Computed values

Formula	Symmetry	Theory	Remark	Energy of mixing from CdZn5Se4Te2 and CdZn5Se4S2 in the P31m structure [meV/atom]
Zn5CdSe4TeS	P3, #143	WC	doubtful: it includes the strain energy of another functional's geometry	-2.260